Calculated properties

cubic elemental silicon (Fd-3m), Zr_Si at the 30° Shockley partial, Burgers vector 1/6⟨112⟩, line along ⟨110⟩, glide plane (111), core structure: glide set, with its core atoms paired along the line, one defect per 15.4 Å of line
functional: HSE06 on r2SCAN geometries
remark: not checked against measurements
stable q (core site, EF − EV = Eg/2): 0.00 e
equilibrium charge state q in the bulk for EF = E_VBM + Eg/2: 0.00 e

borosilicate glass with 4 B per 15 Si and one extra Ir atom, Fermi level at mid-gap
functional: DD-PBE0 on r2SCAN geometries
remark: not checked against measurements; the glass is a bond-switching model
stable charge state q: 0.00 e

interstitial La in amorphous Zr2Al2O7, Fermi level at mid-gap
functional: r2SCAN
remark: not checked against measurements; a learned potential made the glass
stable charge state q: 3 e

interstitial Co in amorphous Ga2O3, Fermi level at mid-gap
functional: r2SCAN
remark: not checked against measurements; a learned potential made the glass
stable charge state q: 2 e

an extra Ti atom in fluorosilicate glass (SiOF) with 7% F, Fermi level at mid-gap
functional: DD-PBE0 on r2SCAN geometries
remark: not checked against measurements; the glass is a bond-switching model
stable charge state q: 2 e

interstitial W in amorphous Si3N4, Fermi level at mid-gap
functional: r2SCAN
remark: not checked against measurements; a learned potential made the glass; no lower charge was tried; the guest binds to a flaw of the glass in some cells
stable charge state q: 0.00 e

SiC (F-43m), interstitial Al at the Si core of the 90° Shockley partial, Burgers vector 1/6⟨112⟩, line along ⟨110⟩, glide plane (111), core structure: glide set, with the double-period reconstruction, one defect per 12.3 Å of line
functional: HSE06 on r2SCAN geometries
remark: not checked against measurements
stable q (core site, EF − EV = Eg/2): 3 e
equilibrium charge state q in the bulk for EF = E_VBM + Eg/2: 3 e
ε(+3/+1) − E_VBM,bulk at the core: 1.22 eV
ε(+1/-1) − E_VBM,bulk at the core: 2.12 eV

an extra Ni atom in amorphous SiBCN with 8% H, Fermi level at mid-gap
functional: r2SCAN
remark: not checked against measurements; the glass is a bond-switching model; the guest binds to a flaw of the glass in some cells
stable charge state q: 0.00 e

single added Co atom in borophosphosilicate glass of composition B:P:Si = 3:2:14, Fermi level at mid-gap
functional: HSE06 on r2SCAN geometries
remark: not checked against measurements; the glass is a bond-switching model
stable charge state q: 1 e

hexagonal gallium mononitride (P6_3mc), Li substituting for Ga at an a-type threading edge dislocation (TED), Burgers vector 1/3⟨11-20⟩, line along [0001], glide plane (1-100), core structure: 5/7 ring, one defect per 10.4 Å of line
functional: HSE06 on r2SCAN geometries
remark: not checked against measurements
most stable charge state at the dislocation core with the Fermi level 51% of the way up the gap: 0.00 e
equilibrium charge state q in the bulk for EF = E_VBM + 51% of Eg: -2 e
ε(0/-2) − E_VBM,bulk at the core: 2.64 eV
charge transition level ε(+1/0) in the bulk, relative to the VBM: 0.03 eV
charge transition level ε(0/-1) in the bulk, relative to the VBM: 0.41 eV
charge transition level ε(-1/-2) in the bulk, relative to the VBM: 1.19 eV

extra lanthanum atom in compacted amorphous SiO2, Fermi level at mid-gap
functional: r2SCAN+rVV10 on r2SCAN geometries
remark: not checked against measurements; the glass is a bond-switching model
stable charge state q: 1 e

an extra Co atom in amorphous MgAl2O4, Fermi level at mid-gap
functional: r2SCAN
remark: not checked against measurements; a learned potential made the glass
stable charge state q: 1 e